Calculated properties

Task: estimate the TASK result for the (111) surface of Ag3ZnIn8 (Pm-3m) (11.3 Å film).
Answer: work function 3.88 eV

Task: estimate the DFT (LDA) result for a (100)-oriented surface of hafnium manganese phosphide (HfMn2P2) (I4/mmm) (5.7 Å thin film) (remark: doubtful).
Answer: work function 4.74 eV

Q: What does DFT (LDA) give for a (010)-oriented surface of manganese aluminum boride (MnAlB) (C2/m) (8.7 Å thin film)?
A: The work function is 4.71 eV.

Task: estimate the r2SCAN+SOC result for the (010) surface of ScHf5C6 (C2/m) (9.8 Å film).
Answer: work function 3.73 eV

Task: estimate the DFT-r2SCAN result for the intermetallic Ti4AuIn3(110) surface (P4/mmm) (8.3 Å thin film).
Answer: work function 4.17 eV

Task: estimate the DFT-PBEsol result for a (101)-oriented film of intermetallic RhAu4 (≈10-Å-thick layer, film plane {531} in the underlying cubic frame, outermost Au exchanged for Ag).
Answer: work function 4.85 eV

Task: estimate the DFT-r2SCAN result for the intermetallic Ni3In(100) surface (I4/mmm) (7.5 Å thin film).
Answer: work function 4.63 eV

Q: What does DFT-r2SCAN give for the intermetallic Sc3PdAg2(110) surface (P4/mmm) (9.4 Å thin film)?
A: The work function is 3.54 eV.

Task: estimate the DFT (LDA) result for the Ti2BN(100) surface (Cmcm) (4.7 Å thin film).
Answer: work function 3.85 eV

Task: estimate the DFT-PBEsol result for a (110)-oriented film of ordered In0.5Ga0.5Bi (slab thickness of about 13 Å, indexed in the ordered cell, Bi atoms nearest the surface replaced with As).
Answer: work function 4.23 eV

Q: What does DFT-r2SCAN give for the (010) surface of Sr2CaIr (Pnma) (14.5 Å film) (remark: doubtful: the k-mesh, or the interpolation on it, may be too coarse)?
A: The work function is 2.50 eV.

Task: estimate the BEEF-vdW result for the intermetallic Li2AuSn2(001) surface (I41/amd) (4.9 Å thin film).
Answer: work function 3.57 eV

Task: estimate the DFT (LDA) result for the intermetallic NiCu4Al5(101) surface (P4/mmm) (11.6 Å thin film).
Answer: work function 4.62 eV

Task: estimate the DFT-r2SCAN result for the intermetallic PtPd5(100) surface (C2/m) (9.0 Å thin film).
Answer: work function 5.33 eV

Task: estimate the optPBE-vdW result for the intermetallic Ag7Cu(100) surface (Cmmm) (11.7 Å thin film).
Answer: work function 4.43 eV

Q: What does DFT-PBEsol give for a (101)-oriented surface of hafnium tin antimonide (Hf5SnSb2) (I4/mcm) (5.0 Å thin film)?
A: The work function is 4.28 eV.

Task: estimate the v2-sregTM result for the (10-10) surface of PdPtSb2 (P-3m1) (7.1 Å film).
Answer: work function 4.70 eV

Q: What does DFT-PBEsol give for As substituting for Te (next to 1 In and 2 Sb) in a sheet of BiInSb2Te6 (1/12 substitution) (remark: doubtful)?
A: The work function is 5.04 eV.

Q: What does DFT-PBEsol give for the intermetallic Ti5CrRh4(110) surface (P4/mmm) (8.4 Å thin film)?
A: The work function is 4.36 eV.

Task: estimate the DFT-HSE06 result for the (001) surface of CaPdCd (Pnma) (8.4 Å film).
Answer: work function 2.85 eV

Task: estimate the DFT-HSE06 result for a (10-10)-oriented film of intermetallic BaCu2Al (slab thickness of about 7 Å, indexed in the ordered cell, Cu atoms nearest the surface replaced with Co).
Answer: work function 2.86 eV

Q: What does DFT-r2SCAN give for the intermetallic V2W(10-10) surface (P63/mmc) (12.7 Å thin film)?
A: The work function is 4.54 eV.

Task: estimate the DFT-HSE06 result for a (010)-oriented film of nickel tin antimonide (Ni2SnSb) (slab thickness of about 10 Å, surface indexed in the ordered cell).
Answer: work function 4.55 eV

Q: What does r2SCAN+D3(BJ)+SOC give for the intermetallic NbAuAl(11-20) surface (P-6m2) (6.6 Å thin film) (remark: doubtful: the smearing may have much effect on the result)?
A: The work function is 4.70 eV.